Computed values

## (101) surface of α-cristobalite SiO2 with 4.9 Q³ silanols/nm², band of the bend of OH bonded to Si (mixed with the Si-O stretch of OH bonded to Si; motion of the slab's own bonds; the lower in wavenumber of 2 such; 2 modes per cell) at the reacting site before the step O-HfCl3* + glycol → O-HfCl2(OCH2CH2OH)* + HCl (earlier: HfCl4 binds at O-H and loses Cl as HCl), 1.6 nm² cell
PBEsol results
remark: such values missed their lab check in r2SCAN+rVV10; less sure, as it couples to atoms that were held
harmonic wavenumber (intensity-weighted mean): 842 cm-1

## HfO2(-111) (monoclinic, hydroxylated, terminal OH 2.3/nm², bridging OH 2.3/nm²), band of the O-H stretch of hydrogen-bonded OH bonded to two Hf (one mode per cell) at the reacting site before the step O-H* + O-Hf(OH)3* → (O)2Hf(OH)2* + H2O (earlier: HfCl4 binds at O-H and loses Cl as HCl, then H2O replaces the grafted group's Cl with OH, releasing HCl (three times)), 1.3 nm² cell
r2SCAN+rVV10 results
remark: such values missed their lab check in r2SCAN+rVV10
harmonic wavenumber: 3051 cm-1
harmonic wavenumber with D in place of H: 2226 cm-1

## β-Si3N4(0001) with 6.0 NH2 and 6.0 NH per nm², band of the rock of NH2 bonded to Si (mixed with the bend of CH bonded to two C and Ru; 2 modes per cell) at the reacting site after the step N-H* + RuCp2 → N-Ru(C5H5)* + CpH, 1.5 nm² cell
r2SCAN+rVV10 results
remark: such values missed their lab check in r2SCAN+rVV10; the product may have lower forms
harmonic wavenumber (intensity-weighted mean): 909 cm-1
harmonic wavenumber with D in place of H: 717 cm-1

## hydroxylated h-La2O3(0001) (10.0 OH nm⁻²), band of the bend of OH bonded to Hf and two La (the 4th highest in wavenumber of 4 such; one mode per cell) at the reacting site after the step O-HfCl3* + H2O → O-HfCl2(OH)* + HCl (earlier: HfCl4 binds at O-H and loses Cl as HCl), 1.2 nm² cell
r2SCAN+rVV10 results
remark: such values missed their lab check in r2SCAN+rVV10; one of several forms of this termination; the product may have lower forms; less sure, as it couples to atoms that were held
harmonic wavenumber: 560 cm-1
harmonic wavenumber with D in place of H: 428 cm-1

## OH–Si(111) with one OH on every atop site, band of the Mo-O stretch of O bonded to Mo and Si (mixed with the Si-O stretch of O bonded to Mo and Si; bend of OH bonded to Si; one mode per cell) at the reacting site after the step O-H* + MoO2Cl2 → O-MoO2Cl* + HCl, 1.2 nm² cell
r2SCAN+rVV10 results
remark: an idealized termination; the product may have lower forms
harmonic wavenumber: 913 cm-1
harmonic wavenumber with D in place of H: 910 cm-1

## adsorbate-free Ru(0001), band of the skeletal bend at Ru bonded to C and 9 Ru (mixed with the skeletal bend at CH2 bonded to C and three Ru; antisymmetric Ru-C stretch of CH2 bonded to C and three Ru; 2 modes per cell) at the reacting site after the step ZnEt* → Zn* + Et* (earlier: ZnEt2 dissociates at its bond to Et), 1.0 nm² cell
r2SCAN+rVV10 results
remark: such values missed their lab check in r2SCAN+rVV10; the product may have lower forms
harmonic wavenumber (intensity-weighted mean): 322 cm-1
harmonic wavenumber with D in place of H: 275 cm-1

## monoclinic Ga2O3, complex of a magnesium dopant on a gallium site and a silicon dopant on a gallium site (Mg(Ga)–Si(Ga)), charge 0, at a 6-fold site of Ga and a 4-fold site of Ga, C1 symmetry, local vibrational mode: the 3rd highest of 4, mainly a stretch of O-Si
PBEsol at r2SCAN's lattice results
remark: its lab check passed, but had no case like this
harmonic wavenumber: 837 cm-1

## adsorbate-free W(110), band of the antisymmetric Si-C stretch of CH3 bonded to Si and W (one mode per cell) at the reacting site after the step SiMe3(NMe2) → SiMe3* + NMe2*, 1.1 nm² cell
PBEsol results
remark: such values missed their lab check in r2SCAN+rVV10; the product may have lower forms
harmonic wavenumber: 638 cm-1

## amorphous InGaZnO4 with 6.9 OH per nm², band of the rock of SiH2 bonded to two O (mixed with the skeletal bend at SiH2 bonded to two O; one mode per cell) at the reacting site after the step O-H* + O-SiH2(NEt2)* → (O)2SiH2* + HNEt2 (earlier: SiH2(NEt2)2 binds at O-H and loses NEt2 as HNEt2), 1.2 nm² cell
rev-vdW-DF2 results
remark: such values missed their lab check in r2SCAN+rVV10; one small patch, and a learned potential made the glass; the product may have lower forms
harmonic wavenumber: 664 cm-1

## α-Al2O3(0001) (hydroxylated, bridging OH: 15.3 nm⁻²), band of the Mo-O stretch of OH bonded to Mo (one mode per cell) at the reacting site after the step O-MoCl4* + H2O → O-MoCl3(OH)* + HCl (earlier: MoCl5 binds at O-H and loses Cl as HCl), 1.4 nm² cell
PBEsol results
remark: such values missed their lab check in r2SCAN+rVV10; the product may have lower forms; less sure, as it couples to atoms that were held
harmonic wavenumber: 629 cm-1